{"compound": "Pd2Al3", "space_group": "P-3m1", "system": "O_{i}", "method": "DFT (r2SCAN)", "relaxation volume (180-site supercell) [Å³]": 9.6, "distance from the defect atom to the nearest Al atom [Å]": 1.74, "Bader charge of the O defect atom [e]": -1.57}
{"compound": "Ni3Si (trinickel silicide)", "space_group": "Pm-3m", "system": "interstitial oxygen (O_{i}) diffusion, highest-energy TS for 3D migration, O coordination: 4 Ni + 2 Si", "method": "DFT (r2SCAN)", "remark": "rough, from a coarse k-mesh", "relaxation volume [Å³]": 10.5}
{"compound": "A-type lanthanum(III) oxide", "system": "Si_{La}, minimum-energy configuration at every charge state", "method": "DFT (r2SCAN)", "remark": "not checked against measurements", "relaxation volume (charge -1, Fermi level at the valence band top) [Å³]": 3.9, "relaxation volume (charge -1, Fermi level at the conduction band bottom) [Å³]": 3.7, "slope of the formation energy with tensile biaxial strain in the (001) plane (charge -1, Fermi level at the valence band top) [meV/%]": -47, "slope of the formation energy with tensile strain under uniaxial stress along [100] (charge -1, Fermi level at the valence band top, minimum over orientations) [meV/%]": -9, "slope of the formation energy with tensile strain under uniaxial stress along [100] (charge -1, Fermi level at the valence band top, maximum over orientations) [meV/%]": -8}
{"compound": "cubic calcium fluoride", "system": "Va_{Ca}–Va_{F} center, minimum-energy configuration at every charge state", "method": "DFT (r2SCAN)", "remark": "not checked against measurements", "relaxation volume (charge 0) [Å³]": 3.9}
{"compound": "corundum (aluminium oxide)", "system": "Sb_{Al}, minimum-energy configuration at every charge state", "method": "hybrid DFT (HSE06)", "remark": "not checked against measurements", "relaxation volume (charge +2, Fermi level at the valence band top) [Å³]": 9.4, "relaxation volume (charge +2, Fermi level at the conduction band bottom) [Å³]": 25.8, "slope of the formation energy with tensile biaxial strain in the (001) plane (charge +2, Fermi level at the valence band top) [meV/%]": -75, "slope of the formation energy with tensile strain under uniaxial stress along [100] (charge +2, Fermi level at the valence band top) [meV/%]": -26}
{"compound": "monoclinic hafnium dioxide", "system": "F_{O}–F_{O} center, minimum-energy configuration at every charge state", "method": "hybrid DFT (HSE06)", "remark": "not checked against measurements", "relaxation volume (charge 0) [Å³]": -2.8, "slope of the formation energy with tensile biaxial strain in the (001) plane (charge 0) [meV/%]": 43, "slope of the formation energy with tensile strain under uniaxial stress along [100] (charge 0) [meV/%]": 84}
{"compound": "CuAu-I ordered InGaAs2", "system": "Sn_{In}, alloy with ordered site occupancies, energetically preferred defect structure taken separately for each charge", "method": "hybrid DFT (HSE06)", "remark": "not checked against measurements", "relaxation volume (charge +1, Fermi level at the valence band top) [Å³]": 2.4, "relaxation volume (charge +1, Fermi level at the conduction band bottom) [Å³]": 19.1, "slope of the formation energy with tensile biaxial strain in the (001) plane (charge +1, Fermi level at the valence band top) [meV/%]": -52, "slope of the formation energy with tensile strain under uniaxial stress along [100] of the tetragonal cell (charge +1, Fermi level at the valence band top) [meV/%]": -25}
{"compound": "hcp cobalt", "system": "Be_{Co}", "method": "RPBE", "remark": "this method missed its lab check", "relaxation volume [Å³]": -3.0, "slope of the formation energy with tensile biaxial strain in the (001) plane [meV/%]": 59, "slope of the formation energy with tensile strain under uniaxial stress along [100] [meV/%]": 17}
{"compound": "4H-silicon carbide", "system": "As_{Si}–O_{C} center, minimum-energy configuration at every charge state", "method": "hybrid DFT (HSE06)", "remark": "not checked against measurements", "relaxation volume (charge +1, Fermi level at the valence band top) [Å³]": 3.8, "relaxation volume (charge +1, Fermi level at the conduction band bottom) [Å³]": 4.2, "slope of the formation energy with tensile biaxial strain in the (001) plane (charge +1, Fermi level at the valence band top) [meV/%]": -190, "slope of the formation energy with tensile strain under uniaxial stress along [100] (charge +1, Fermi level at the valence band top, minimum over orientations) [meV/%]": -125, "slope of the formation energy with tensile strain under uniaxial stress along [100] (charge +1, Fermi level at the valence band top, maximum over orientations) [meV/%]": 25}
{"compound": "InGaZnO4 (IGZO)", "space_group": "P2/m", "system": "Va_{Ga}–Va_{O} center, cation-ordered phase, lowest-total-energy configuration at each defect charge", "method": "hybrid DFT (HSE06)", "remark": "not checked against measurements", "relaxation volume (charge -1, Fermi level at the valence band top) [Å³]": 3.8, "relaxation volume (charge -1, Fermi level at the conduction band bottom) [Å³]": 0.1, "slope of the formation energy with tensile biaxial strain in the (001) plane (charge -1, Fermi level at the valence band top) [meV/%]": -176, "slope of the formation energy with tensile strain under uniaxial stress along [100] (charge -1, Fermi level at the valence band top) [meV/%]": -41}
{"compound": "m-zirconium oxide", "system": "Mg_{Zr}–H_{i} center, minimum-energy configuration at every charge state", "method": "DFT (r2SCAN)", "remark": "not checked against measurements", "relaxation volume (charge -1, Fermi level at the valence band top) [Å³]": 1.6, "relaxation volume (charge -1, Fermi level at the conduction band bottom) [Å³]": 1.5, "slope of the formation energy with tensile biaxial strain in the (001) plane (charge -1, Fermi level at the valence band top) [meV/%]": -17, "slope of the formation energy with tensile strain under uniaxial stress along [100] (charge -1, Fermi level at the valence band top) [meV/%]": -60}
{"compound": "fluorite-type cobalt disilicide", "space_group": "Fm-3m", "system": "Cu_{Co}", "method": "DFT (r2SCAN)", "remark": "not checked against measurements", "relaxation volume [Å³]": 3.2, "slope of the formation energy with tensile biaxial strain in the (001) plane [meV/%]": -31, "slope of the formation energy with tensile strain under uniaxial stress along [100] [meV/%]": -10}
{"compound": "zinc-blende GaAs", "space_group": "F-43m", "system": "B on Ga's site, in its lowest form at each charge", "method": "DD-r2SCAN", "relaxation volume (charge 0) [Å³]": -21.4, "slope of the formation energy with tensile biaxial strain in the (001) plane (charge 0) [meV/%]": 114, "slope of the formation energy with tensile strain under uniaxial stress along [110] (charge 0) [meV/%]": 56}
{"compound": "Al3Zr", "space_group": "I4/mmm", "system": "Zr on Al's site, the 4e Al site, D023 structure", "method": "DFT (r2SCAN)", "relaxation volume (200-site supercell) [Å³]": 10.6, "distance from the defect atom to the nearest Al atom [Å]": 2.87, "displacement of the Zr defect atom from the center of its site [Å]": 0.19, "Bader charge of the Zr defect atom [e]": 0.65}
{"compound": "Ag (elemental silver)", "space_group": "Fm-3m", "system": "Va_{Ag}, at the lowest point of the migration energy curve", "method": "DFT (PBEsol)", "remark": "this method missed its lab check", "relaxation volume [Å³]": -5.3}
{"compound": "wurtzite gallium(III) nitride", "system": "F_{i}–F_{i} center, minimum-energy configuration at every charge state", "method": "DD-r2SCAN", "remark": "not checked against measurements", "relaxation volume (charge -1, Fermi level at the valence band top) [Å³]": 15.7, "relaxation volume (charge -1, Fermi level at the conduction band bottom) [Å³]": 9.7, "slope of the formation energy with tensile biaxial strain in the (001) plane (charge -1, Fermi level at the valence band top) [meV/%]": -128, "slope of the formation energy with tensile strain under uniaxial stress along [100] (charge -1, Fermi level at the valence band top, minimum over orientations) [meV/%]": -50, "slope of the formation energy with tensile strain under uniaxial stress along [100] (charge -1, Fermi level at the valence band top, maximum over orientations) [meV/%]": -30}
{"compound": "wurtzite aluminum nitride", "space_group": "P63mc", "system": "Va_{N}–H_{i} center, minimum-energy configuration at every charge state", "method": "DD-r2SCAN", "remark": "not checked against measurements", "relaxation volume (charge -1, Fermi level at the valence band top) [Å³]": 2.8, "relaxation volume (charge -1, Fermi level at the conduction band bottom) [Å³]": -4.2, "slope of the formation energy with tensile biaxial strain in the (001) plane (charge -1, Fermi level at the valence band top) [meV/%]": -90, "slope of the formation energy with tensile strain under uniaxial stress along [100] (charge -1, Fermi level at the valence band top, minimum over orientations) [meV/%]": -51, "slope of the formation energy with tensile strain under uniaxial stress along [100] (charge -1, Fermi level at the valence band top, maximum over orientations) [meV/%]": -9}
{"compound": "B2 ruthenium aluminide", "system": "Ge_{Ru}", "method": "DFT (r2SCAN)", "remark": "not checked against measurements", "relaxation volume [Å³]": 3.3, "slope of the formation energy with tensile biaxial strain in the (001) plane [meV/%]": -49, "slope of the formation energy with tensile strain under uniaxial stress along [100] [meV/%]": -17}
{"compound": "TaN (tantalum mononitride)", "space_group": "P-62m", "system": "interstitial fluorine (F_{i}) diffusion, via kick-out of N by F, at the rate-limiting saddle point for 3D diffusion, F coordinated by 4 Ta and 4 N, host N off-lattice", "method": "DFT (r2SCAN)", "remark": "rough, from a coarse k-mesh", "relaxation volume [Å³]": 11.5}
{"compound": "PdSi", "space_group": "Pnma", "system": "interstitial Si, in an open site, not as a dumbbell, lowest such form found", "method": "DFT (r2SCAN)", "relaxation volume (96-site supercell) [Å³]": 17.4, "Bader charge of the interstitial Si atom [e]": 0.32}
{"compound": "MgO", "space_group": "Fm-3m", "system": "interstitial N, in the lowest form on its migration path", "method": "DFT (PBEsol)", "remark": "a rival form or path lies close; not checked against measurements", "relaxation volume (charge -1, Fermi level at the valence band top) [Å³]": 17.8, "relaxation volume (charge -1, Fermi level at the conduction band bottom) [Å³]": 8.0}
{"compound": "β-Ga2O3", "space_group": "C2/m", "system": "F on O's site next to a vacancy of O, in its lowest form at each charge", "method": "hybrid DFT (HSE06)", "remark": "the pair may not be bound; not checked against measurements", "relaxation volume (charge +3, Fermi level at the valence band top) [Å³]": 4.9, "relaxation volume (charge +3, Fermi level at the conduction band bottom) [Å³]": 27.1, "slope of the formation energy with tensile biaxial strain in the (001) plane (charge +3, Fermi level at the valence band top) [meV/%]": -4, "slope of the formation energy with tensile strain under uniaxial stress along [100] (charge +3, Fermi level at the valence band top) [meV/%]": 47}
{"compound": "OsAl", "space_group": "Pm-3m", "system": "V_Al–C complex, C coordination: 4 Os + 1 Al", "method": "DFT (r2SCAN)", "remark": "rough, from a coarse k-mesh", "relaxation volume [Å³]": -1.7}
{"compound": "Pt2Al3", "space_group": "P-3m1", "system": "Pt_{i}, lowest-energy non-dumbbell interstitial found, in an open site", "method": "DFT (r2SCAN)", "relaxation volume (135-site supercell) [Å³]": 5.5, "Bader charge of the interstitial Pt atom [e]": -1.67}
{"compound": "Al2Y", "space_group": "Fd-3m", "system": "Y vacancy", "method": "DFT (r2SCAN)", "relaxation volume (192-site supercell) [Å³]": -5.5, "distance from the vacant site to the nearest Y atom [Å]": 3.16}
{"compound": "Ge (germanium)", "space_group": "Fd-3m", "system": "S replacing Ge at the coherent twin interface with (111) twin plane, in the q = 0 charge state", "method": "r2SCAN (VASP)", "relaxation volume (far from the fault) [Å³]": 2.8}
{"compound": "diamond cubic Si", "space_group": "Fd-3m", "system": "interstitial Br, in the lowest form on its migration path", "method": "DFT (PBEsol)", "remark": "a rival form or path lies close; the same calculation in r2SCAN missed its lab check", "relaxation volume (charge +1, Fermi level at the valence band top) [Å³]": 22.1, "relaxation volume (charge +1, Fermi level at the conduction band bottom) [Å³]": 19.1}
{"compound": "alpha-quartz SiO2", "space_group": "P3221", "system": "C on Si's site next to interstitial O, in its lowest form at each charge", "method": "DD-r2SCAN", "remark": "not checked against measurements", "relaxation volume (charge +1, Fermi level at the valence band top) [Å³]": -7.3, "relaxation volume (charge +1, Fermi level at the conduction band bottom) [Å³]": 13.4}
{"compound": "IrO2", "space_group": "P42/mnm", "system": "interstitial F, most stable site, F next to 2 Ir and 6 O", "method": "DFT (r2SCAN)", "remark": "rough, from a coarse k-mesh", "relaxation volume [Å³]": 2.2}
{"compound": "BN", "space_group": "F-43m", "system": "As on N's site next to a vacancy of N, in the lowest form on its migration path", "method": "DFT (r2SCAN)", "remark": "not checked against measurements", "relaxation volume (charge +1, Fermi level at the valence band top) [Å³]": 11.9, "relaxation volume (charge +1, Fermi level at the conduction band bottom) [Å³]": 12.4}
{"compound": "zinc-blende SiGe", "space_group": "F-43m", "system": "O_{i}–O_{i} center, alloy with ordered site occupancies, energetically preferred defect structure taken separately for each charge", "method": "DFT (r2SCAN)", "remark": "not checked against measurements", "relaxation volume (charge 0) [Å³]": 20.7, "slope of the formation energy with tensile biaxial strain in the (001) plane (charge 0, minimum over orientations) [meV/%]": -143, "slope of the formation energy with tensile biaxial strain in the (001) plane (charge 0, maximum over orientations) [meV/%]": -141, "slope of the formation energy with tensile strain under uniaxial stress along [110] (charge 0, minimum over orientations) [meV/%]": -131, "slope of the formation energy with tensile strain under uniaxial stress along [110] (charge 0, maximum over orientations) [meV/%]": -7}
{"compound": "TiSi2 (titanium disilicide)", "space_group": "Fddd", "system": "Hf_{Ti}, a < b < c", "method": "DFT (r2SCAN)", "relaxation volume (192-site supercell) [Å³]": 6.6, "distance from the defect atom to the nearest Si atom [Å]": 2.61, "Bader charge of the Hf defect atom [e]": 1.31}